First-principles data

Task: estimate the r2SCAN-L result for NiSnF<sub>6</sub> [R-3, no. 148] (-2% uniaxial strain along [0001]).
Answer: maximum local spin moment 1.741 μB, strain energy -0.013 meV per atom and uniaxial stress σ (positive in tension) -1.203 GPa

Q: What does LDA give for ZrAuGa<sub>2</sub> [P4/mmm, no. 123] (remark: doubtful)?
A: The Fermi velocity averaged over the Fermi surface is 6.500 10⁵ m/s.

Task: estimate the r2SCAN+SOC result for PtAuAgIn [P4<sub>2</sub>/mmc, no. 131].
Answer: DOS within ~0.2 eV of E<sub>F</sub> 0.342 states/eV per atom

Task: estimate the GW (G₀W₀@HSE06) result for KB<sub>3</sub>S<sub>5</sub> [P1, no. 1] (+2.4% uniaxial strain along [010]).
Answer: calculated minimum direct band gap 4.766 eV